Computed values

Compound, Symmetry, Case, Functional, Result, measured
monoclinic Li4NiSbO6, C2, -, r²SCAN+U, m_e* (DOS) 11 mₑ; conduction-band effective DOS at 300 K 8.8e+20 cm⁻³; hole effective mass 14 mₑ; hole DOS mass m_dh 12 mₑ; VB effective density of states at 300 K 1e+21 cm⁻³, -
monoclinic iron iridium sulfide FeIrS4, P21/c, -, r²SCAN, EFG V_zz (Ir) -4.09 ×10²¹ V/m²; EFG asymmetry (Ir) 0.82; magnitude of the Ir quadrupole coupling constant 80.6 MHz; highest zero-field quadrupole resonance frequency of the Ir nuclei 44.6 MHz, -
monoclinic vanadium platinum germanide VPtGe, P21/m, -, r²SCAN + SOC, orbital magnetic moment of vanadium with spins along the b axis 0.015 Bohr magnetons; orbital moment μ_L of V for spins parallel to [1 0 0.08] 0.023 Bohr magnetons, -
Y2NiAuAl4, Amm2, -, r²SCAN, magnitude of the Au quadrupole coupling constant 208 MHz; highest zero-field quadrupole resonance frequency of the Au nuclei 104 MHz, -
Rb2CuAuBr6, I4/mmm, -, r²SCAN+rVV10 shifted to the HSE06 gap, real refractive index (589 nm) 1.47, -
trigonal Sr2Zn2O2SeS, P3m1, "Sr vacancy (V_Sr), Wyckoff position 1b at (1/3, 2/3, 0.49), growth conditions that minimize the defect formation energy", r²SCAN with HSE06 band edges, energy of formation for net charge +2 with the electron chemical potential at the VBM 2.75 eV, -
monoclinic Cr(O2)F2, C2/m, -, r²SCAN+rVV10, magnetic moment 0.00 Bohr magnetons per atom, -
monoclinic Cu2ZnSiTeSe3, Cm, -, r²SCAN, rms vibrational amplitude of copper along a single axis at T = 0 K 0.053 Å; rms vibrational amplitude of zinc along a single axis at T = 0 K 0.050 Å; rms vibrational amplitude of silicon along a single axis at T = 0 K 0.049 Å; rms vibrational amplitude of tellurium along a single axis at T = 0 K 0.038 Å; rms vibrational amplitude of selenium along a single axis at T = 0 K 0.042 Å, -
tetragonal silver gold fluoride Ag5AuF8, I-4, -, r²SCAN, Ag c-axis RMS displacement at 298 K 0.169 Å; 298 K rms displacement ⟨u_⊥c²⟩^(1/2) of silver atoms 0.176 Å; Au c-axis RMS displacement at 298 K 0.116 Å; 298 K rms displacement ⟨u_⊥c²⟩^(1/2) of gold atoms 0.131 Å; F c-axis RMS displacement at 298 K 0.181 Å; 298 K rms displacement ⟨u_⊥c²⟩^(1/2) of fluorine atoms 0.161 Å, -
orthorhombic Ba-Mg-Au compound BaMg4Au, Pmma, -, r²SCAN, EFG V_zz (Au) 7.39 ×10²¹ V/m²; EFG asymmetry (Au) 0.42, -
orthorhombic Cu2CdSnSe2S2, Fmm2, free holes, HSE06 + SOC, Seebeck coefficient S at T = 900 K and doping concentration 1e+18 cm⁻³ 506 uV/K; Seebeck coefficient S at T = 900 K and doping concentration 1e+19 cm⁻³ 514 uV/K; Seebeck coefficient S at T = 900 K and doping concentration 1e+20 cm⁻³ 324 uV/K; Seebeck coefficient S at T = 900 K and doping concentration 1e+21 cm⁻³ 154 uV/K, -
Cs2AgBiCl6 double perovskite, Fm-3m, on the r2SCAN+rVV10 structure, G0W0 from HSE06, theoretical bandgap 3.93 eV, "band gap = 2.77 eV (elpasolite (double perovskite), powder, indirect)"